* chlorinated monoclinic HfO2(-111), with 2.3 terminal Cl and 6.9 bridging Cl per nm², reaction Cl* + Hf(NMe2)4 → NMe2* + HfCl(NMe2)3 (Hf(NMe2)4 = tetrakis(dimethylamido)hafnium), 1.31 nm² cell: optB88-vdW//r2SCAN+rVV10 (remark: not checked against measurements; includes the strain of a crowded layer) ΔE$_{rxn}$ (separated reactants → adsorbed products) -0.90 eV, reaction energy between isolated reactants and isolated products -0.11 eV, by-product desorption energy 0.79 eV